| Crystal | Symmetry | Case | Functional | Heat of solution of Sn on N's site [eV] | Heat of solution of Sn on N's site at saturation [eV] | Change of volume by one atom of Sn on N's site [Å³] |
|---|---|---|---|---|---|---|
| Hf2BN | Cmcm | dilute Sn impurity | r2SCAN | 5.36 | 6.36 | 25.4 |